Calculated properties

compound, space group, case, functional, remark, formation enthalpy [eV]
InGaAl3Sb5, Imm2, "neutral In-on-Al antisite (site 3 of 3), 50-atom cell, from the pure elements", LDA, doubtful: it includes the strain energy of another functional's geometry, 0.1
In₇GaTe₃Se₅, #156, "neutral selenium vacancy (site 3 of 5), 48-atom supercell, referenced to the pure elements", SevenNet-0 (machine-learned potential), doubtful: it includes the strain energy of another functional's geometry, 1.8
YSc₂Al, #123, "neutral antisite scandium on the aluminum sublattice, 32-atom supercell, referenced to the pure elements", r²SCAN+SOC, doubtful: it includes the strain energy of another functional's geometry, 1.6
GeSi₇C₇Sn, #25, "neutral fluorine interstitial, 32-atom supercell, referenced to the pure elements", MS0, doubtful: it includes the strain energy of another functional's geometry, -0.7